DFT results

According to PBEsol ΔSCF on r2SCAN+rVV10 geometries, an N atom (in C4H13N2Si; bonded to 2 C and Si; one of 2 alike) of the adsorbed product of the step N-H* + SiH(NMe2)3 → N-SiH(NMe2)2* + HNMe2 on β-Si3N4(0001) with 6.0 NH2 and 6.0 NH per nm² (coverage 0.67 per nm²) (remark: its lab check passed, but had no case like this; the product may have lower forms) has a core-level N 1s binding energy (from the vacuum level of the adsorbate-free surface, calibrated to one measured line) of 402.78 eV and a core-level N 1s binding-energy shift (relative to the substrate's own line) of 2.23 eV.
At the PBEsol ΔSCF on r2SCAN+rVV10 geometries level, an N atom (in a molecule with no bond to the surface; bonded to 2 C; accepting an H bond from O) of intact adsorbed pyridine on α-cristobalite SiO2(101) slab terminated by 2.4 Me3SiO and 2.4 OH groups per nm² of surface (areal coverage of 0.61 per square nanometer) (remark: its lab check passed, but had no case like this; one of several forms of this termination) shows a core-level N 1s binding energy (from the vacuum level of the adsorbate-free surface, calibrated to one measured line) of 404.55 eV.